First-principles data

r2SCAN gives V4GaSnC2 (vanadium gallium tin carbide) in P-6m2, #187 a G of 106 GPa and a tensile modulus of 261 GPa.